Simulation summary

attack by two HF(aq) on the SiN_x model cluster SiF3-N(SiH3)2 with rupture of the Si–N bond (with 3 extra water molecules treated explicitly, 1 mol L⁻¹ preassembled etchant, via an associative pathway) was studied in ωB97M-V/SMD//B3LYP-D4 (remark: this method missed its lab check), where its electronic energy ΔE of the prereaction complex referenced to the free reactants equals -25.6 kJ/mol, its TS1 electronic energy relative to infinitely separated reactants (Si-F bond forming, 2 H transfers) equals -23.2 kJ/mol, its ΔE_elec of the first intermediate (adduct) vs. separated reactants equals -59.7 kJ/mol, its ΔE(TS2, H transfer) relative to separated reactants equals -40.2 kJ/mol, its electronic energy of the second intermediate (adduct) relative to the isolated reactants equals -62.0 kJ/mol and its E_el(TS3, Si–O forming) − E_el(separated reactants) equals -54.4 kJ/mol. Within PBEsol on r2SCAN+rVV10 geometries, the 8-formula-unit SrTiO3 perovskite supercell with 3 Ca substituted for Sr (unstressed Pm structure, one quasi-random configuration, a ≤ b ≤ c in pseudocubic notation) (remark: not checked against measurements) is found to have a mean Z*_aa(Ca) of 2.46 e, a mean Ca BEC along b of 2.56 e, an average Born effective charge of Ca along the c axis of 2.48 e, a mean Z*_aa(Sr) of 2.50 e, a mean Sr BEC along b of 2.53 e and an average Born effective charge of Sr along the c axis of 2.55 e. Within r2SCAN with HSE06 band edges, the Cl_i defect in magnesium aluminate spinel (remark: a lower state may be missing; not converged with the cell's size; the host's gap may be too narrow; the carriers probably lie mostly on the host's atoms; the guest may have taken a host atom's site) is found to have a transition level ε(0/+1) measured from the VBM of 3.49 eV, a transition level ε(0/+1) measured down from the CBM of 3.69 eV, a transition level ε(-1/0) measured from the VBM of 3.80 eV and a transition level ε(-1/0) measured down from the CBM of 3.38 eV. an isolated pair of neutral H and Pt atoms (lowest electronic state found, head-on collision, by centre-of-mass energy) was studied in scalar-relativistic Hartree-Fock (remark: not checked against measurements; lacks spin-orbit coupling, which matters here), where its distance of closest approach at 1 eV equals 1.150 Å, its distance of closest approach at 3 eV equals 1.074 Å, its distance of closest approach at 10 eV equals 0.928 Å, its distance of closest approach at 30 eV equals 0.750 Å and its distance of closest approach at 100 eV equals 0.546 Å. Within r2SCAN+rVV10, F adsorbed on clean NiAl(110), coverage 8.7 nm⁻² (0.92 nm² surface cell) (remark: a rebuilt layer, which a real surface needn't reach; this method missed its lab check on level shifts) is found to have an electronic work function of 4.66 eV and a ΔWF vs. unmodified surface of -0.21 eV. Within DFT (r2SCAN), aluminum- and scandium-doped Pca2_1 HfO2 with the two dopants on 6.25% and 6.25% of the cation sites respectively and 3.12% of the O sites vacant for charge compensation (cell and ions relaxed to zero stress, single Hf28Al2Sc2O62 SQS cell) (remark: not checked against measurements; uncertain, as one strain is very soft) is found to have a Hill bulk modulus, B_H of 185 GPa and a polycrystalline shear modulus in the Hill approximation of 65 GPa. An H atom (neighbours Ga at 1.68 Å (which has 2 O), Ga at 1.74 Å (4 O); nearest O at 2.52 and 2.67 Å) at an O vacancy holding one H (charge 0; as H on metal; the missing O was bonded to 3 Ga; nearest metals Ga at 1.6 Å, Ga at 1.8 Å, Ga at 2.3 Å, Ga at 3.4 Å and Ga at 3.5 Å) in amorphous Ga-Zn oxide (Ga:Zn = 5:1) was studied in HSE06 on r2SCAN geometries (remark: not checked against measurements; a learned potential made the glass; this form is never the stable one in HSE06), where its ¹H isotropic hyperfine coupling constant equals 138 MHz, its smallest-magnitude eigenvalue of the ¹H hyperfine matrix equals 132 MHz, its ¹H hyperfine coupling tensor principal component (intermediate in magnitude) equals 136 MHz and its ¹H hyperfine interaction along the principal axis of strongest coupling equals 146 MHz. A Cl atom (bonded to Si; one of 4 alike) of intact adsorbed Si2Cl6 on pristine Ru(0001) (adsorbed at an areal density of 0.99/nm²) was studied in r2SCAN ΔSCF on r2SCAN+rVV10 geometries (remark: not checked against measurements; at best metastable, as a reacted form is lower; a charge-transfer final state, so the main line may lie higher), where its Cl 2p3/2 core-electron binding energy shift (ΔCEBE) relative to Cl bound to Si in an isolated Si2Cl6 molecule once the adsorbate-free substrate's work function is added equals -0.91 eV and its core-hole screening part of the Cl 2p3/2 CLS relative to Cl bonded to Si in an isolated Si2Cl6 molecule, with the pre-adsorption surface work function added to the binding energy equals -1.88 eV. Within LAK on r2SCAN geometries, a Ga atom (with a share of the trapped electrons; neighbours O at 1.83, 1.88 and 1.89 Å; nearest metal In at 2.57 Å; 2.67 Å from the defect) at an O vacancy holding one H (charge -1; as H on metal; the missing O was bonded to 2 Ga and 1 Zn; nearest metals Zn at 1.9 Å, Ga at 2.0 Å, Ga at 2.7 Å, Ga at 3.2 Å and In at 3.4 Å) in amorphous indium gallium zinc oxide with an atomic ratio of In:Ga:Zn = 1:3:2 (remark: such values missed their lab check; a learned potential made the glass; metals trap two of the electrons, and in HSE06 such forms are almost never as stable as charge +1) is found to have a NQCC C_Q for Ga-71 of -16.0 MHz and an asymmetry η_Q of the quadrupole coupling tensor of 0.53. Within DFT (r2SCAN), a Zn atom (bonded to 4 O at 1.91 to 2.08 Å) (the higher in coupling of 2 such) in amorphous In-Zn-O with In:Zn = 1:2 (defect-free quenched configuration #2) (remark: such values missed their lab check; a learned potential made the glass) is found to have a ⁶⁷Zn C_Q of 22.4 MHz and an asymmetry η_Q of the quadrupole coupling tensor of 0.49. Within DFT (r2SCAN), a nearest-neighbor S_O–N_O pair in wurtzite zinc oxide (charge -1, atom: N with 4 Zn at 1.90 to 1.91 Å, part of the defect) is found to have a ground-state Bader charge of N of -1.48 e. Within HSE06 on r2SCAN geometries, an O atom (bonded to 1 In, 1 Ga and 1 Zn; 3.12 Å from the defect) at an O vacancy holding one H (charge -1; as H on metal; the missing O was bonded to 1 In and 2 Zn; nearest metals In at 1.7 Å, Zn at 1.8 Å, Zn at 1.9 Å, Zn at 2.5 Å and Zn at 3.2 Å) in low-density a-InGaZnO4 model with ρ = 5.24 g·cm⁻³ (remark: such values missed their lab check; a learned potential made the glass; metals trap two of the electrons, and in HSE06 such forms are almost never as stable as charge +1) is found to have a ¹⁷O quadrupolar coupling constant C_Q of 4.93 MHz. Ti migration by the vacancy mechanism in Rh in Fm-3m (path: the lowest for long-range travel, on Rh's site, paired with a vacancy of Rh) was studied in RPBE (remark: a rival form or path lies close; the same calculation in PBEsol missed its lab check), where its activation volume for migration (positive when the barrier increases with pressure) equals 2.8 Å³, its strain derivative of the migration barrier for biaxial strain in the (111) plane (tensile positive), minimum over orientations equals -93 meV/%, its strain derivative of the migration barrier for biaxial strain in the (111) plane (tensile positive), maximum over orientations equals -36 meV/%, its lowest (signed) strain coefficient of the migration energy among orientations, under uniaxial tension along [100] equals -100 meV/% and its largest (most positive) strain coefficient of the migration energy among orientations, under uniaxial tension along [100] equals 25 meV/%. the gas-phase reaction e + SnCl2(C2H4) → C2H4⁺ + SnCl2 + 2e was studied in PBE0-D3(BJ)//ωB97X-D3(BJ) (remark: not checked against measurements), where its thermochemical reaction threshold ΔE(0 K) equals 10.59 eV. Within r2SCAN+rVV10//rev-vdW-DF2, CH3CO on Co(0001) (remark: the same calculation in rev-vdW-DF2 missed its lab check) is found to have a ΔE_f (vs. CH4(g), H2O(g), H2(g)) of 1.99 eV. Tetrakis(tert-butoxo)hafnium adsorbed on a full inhibitor layer of butylphosphonic acid (bound by BuPO3H2 + OH* → PC4H10O3* + H2O; 3.3 per nm²) on amorphous HfO2 with 6.7 OH per nm² (1.19 nm² cell) was studied in r2SCAN+rVV10 (remark: not checked against measurements; crowded by its periodic images; one patch of a glass that a learned potential made), where its energy change on adsorption of the intact molecule (negative if bound) equals -1.01 eV. the aqueous species Ga(NH3)3(OH)(H2O)2²⁺ (singlet state, octahedral geometry) was studied in ωB97M-V/SMD//B3LYP-D4 with no outer waters, where its lowest Wiberg bond order from Ga to ammonia equals 0.43, its highest Wiberg bond order from Ga to ammonia equals 0.44, its WBO(Ga–OH) equals 0.65 and its WBI(Ga–OH₂) equals 0.30. H interstitial near the amorphous Al2O3/amorphous In3GaZn2O8 interface (host a-In3GaZn2O8, depth from interface 1: 2.1 Å, bonded neighbors: 1 O at q = +1, 1 In and 1 Zn at q = -1) was studied in DFT (r2SCAN) (remark: one site in one model; shallow levels aren't counted; includes a wider rearrangement of the stack), where its stable charge q between the valence and conduction band edges of a-In3GaZn2O8 equals 1 e. An H atom (neighbours In at 1.80 Å (which has 4 O), In at 2.35 Å (4 O); nearest O at 2.66 and 2.70 Å) at an O vacancy holding one H (charge 0; as H on metal; the missing O was bonded to 3 In and 1 Ga; nearest metals In at 2.1 Å, In at 2.4 Å, Ga at 2.6 Å, In at 3.0 Å and In at 3.0 Å) in amorphous indium gallium zinc oxide with an atomic ratio of In:Ga:Zn = 4:1:1 was studied in HSE06 on r2SCAN geometries (remark: not checked against measurements; a learned potential made the glass; this form is never the stable one in HSE06), where its ¹H isotropic hyperfine coupling constant equals 44.9 MHz, its smallest-magnitude eigenvalue of the ¹H hyperfine matrix equals 41.8 MHz, its ¹H hyperfine coupling tensor principal component (intermediate in magnitude) equals 42.7 MHz and its ¹H hyperfine interaction along the principal axis of strongest coupling equals 50.1 MHz. Within harmonic transition-state theory on optB88-vdW//rev-vdW-DF2, the surface reaction COH_ads → OH_ads + C_ads at the Si-terminated (10-12) surface of NbSi2 (remark: the same calculation in rev-vdW-DF2 missed its lab check on barriers) is found to have a base-10 logarithm of the forward reaction rate constant in s⁻¹ at 200 °C of 6.8, a base-10 logarithm of the forward reaction rate constant in s⁻¹ at 300 °C of 7.8, a base-10 logarithm of the forward reaction rate constant in s⁻¹ at 400 °C of 8.6 and a log10 k_b (s⁻¹ per site, unit coverages) at 300 °C of -4.0. Within DFT (r2SCAN), a water interstitial (H2O or 2 OH) in amorphous In-Ga-Zn oxide of atomic ratio In:Ga:Zn = 2:1:1 (at a site beside a void where it rests at charge 0 as two hydroxyls, with O bonded to Ga at 1.99 Å, In at 2.17 Å, In at 2.49 Å, and O bonded to In at 2.04 Å, In at 2.15 Å, Fermi level at the conduction band minimum, against water vapour) (remark: a learned potential made the glass; not checked against measurements, and a related check on crystals missed; without dispersion; one site in one model) is found to have a defect formation energy, q = 0 of -1.70 eV. Within ωB97M-V//ωB97X-D3(BJ), VO(NH2)3 → VO(NH2)2 + NH2 (gas phase) (remark: not checked against measurements; unsure, as CCSD(T) disagrees) is found to have a bond dissociation energy (BDE) at 0 K of 2.92 eV. interstitial Cu at the Σ5 (310)[001] symmetric tilt grain boundary in diamond-cubic Si (q = 0, boundary area per solute 0.94 nm²) was studied in hybrid DFT (HSE06) (remark: not checked against measurements), where its minimum segregation energy over all sites, relative to an interstitial site in bulk Si (negative if bound) equals -0.40 eV. The reaction Si-CH3 + HF → Si-F + CH4 of one molecule with one Si-CH3 bond in a-SiCN:H with 39 at.% H (modeled as Si36N22C28H54) (at one 1.87 Å bond picked as typical, with the attacked Si bonded to 1 H and 3 C, and the leaving C to 3 H and 1 Si at angles of 105°, 113° and 114° to the bond, in the product) was studied in r2SCAN+rVV10 (remark: the glass is a bond-switching model), where its Si···F separation of the attacked centre and the guest molecule's F equals 1.62 Å.